Calculated properties

## Rb2NaPuBr5 (Cmc21)
r²SCAN+U results
mean Bader charge (Rb): 0.85 e
mean Bader charge (Na): 0.87 e
mean Bader charge (Pu): 1.50 e
mean Bader charge (Br): -0.82 e

## CaY2F8 (C2/m)
DFT-r2SCAN results
mean Bader charge (Ca): 1.75 e
mean Bader charge (Y): 2.40 e
mean Bader charge (F): -0.82 e

## kappa-Zr$_{9}$Mo$_{4}$S
DFT-r2SCAN results
mean Bader charge (Zr): 0.78 e
mean Bader charge (Mo): -1.32 e
mean Bader charge (S): -1.73 e

## ScMg2Zn3 (P-3m1)
DFT-r2SCAN results
mean Bader charge (Sc): 1.40 e
mean Bader charge (Mg): 1.54 e
mean Bader charge (Zn): -1.49 e

## orthorhombic Al1 Cr1 O8 Pt2 (Immm)
DFT-r2SCAN results
mean Bader charge (Pt): 1.83 e
mean Bader charge (Al): 2.60 e
mean Bader charge (Cr): 2.09 e
mean Bader charge (O): -1.04 e

## hexagonal Ca1 Ni2 Zn3 (P6/mmm)
DFT-r2SCAN results
mean Bader charge (Ca): 1.37 e
mean Bader charge (Ni): -0.50 e
mean Bader charge (Zn): -0.12 e

## tetragonal K6 O5 Pb1 (I4mm)
DFT-r2SCAN results
mean Bader charge (K): 0.80 e
mean Bader charge (Pb): 1.86 e
mean Bader charge (O): -1.33 e

## cubic Al1 Ge1 Ta6 (Pm-3)
DFT-r2SCAN results
mean Bader charge (Ta): 0.15 e
mean Bader charge (Al): 0.28 e
mean Bader charge (Ge): -1.19 e

## monoclinic Nb1 O2 (C2)
DFT-r2SCAN results
mean Bader charge (Nb): 2.42 e
mean Bader charge (O): -1.21 e

## monoclinic Mn2 Ti6 V1 (C2/m)
DFT-r2SCAN results
mean Bader charge (Ti): 0.44 e
mean Bader charge (V): -0.06 e
mean Bader charge (Mn): -1.29 e

## cubic Sn1 Zn1 Zr6 (Pm-3)
DFT-r2SCAN results
mean Bader charge (Zr): 0.53 e
mean Bader charge (Zn): -1.45 e
mean Bader charge (Sn): -1.72 e

## tetragonal Ca1 F8 Sr3 (I4/mmm)
DFT-r2SCAN results
mean Bader charge (Sr): 1.72 e
mean Bader charge (Ca): 1.71 e
mean Bader charge (F): -0.86 e

## orthorhombic Co3 Cr2 Ir3 (Amm2)
DFT-r2SCAN results
mean Bader charge (Cr): 0.95 e
mean Bader charge (Co): 0.11 e
mean Bader charge (Ir): -0.75 e

## tetragonal Fe1 Ir1 K1 P2 (I-4m2)
DFT-r2SCAN results
mean Bader charge (K): 0.80 e
mean Bader charge (Fe): 0.60 e
mean Bader charge (Ir): -0.48 e
mean Bader charge (P): -0.46 e

## orthorhombic Mg1 Mn1 O6 Si1 Zn1 (Cmce)
r²SCAN+U results
mean Bader charge (Mg): 1.75 e
mean Bader charge (Zn): 1.34 e
mean Bader charge (Mn): 1.98 e
mean Bader charge (Si): 3.31 e
mean Bader charge (O): -1.40 e

## monoclinic Ca4 Ge1 I4 (C2/m)
r²SCAN+rVV10 results
mean Bader charge (Ca): 1.43 e
mean Bader charge (Ge): -2.42 e
mean Bader charge (I): -0.83 e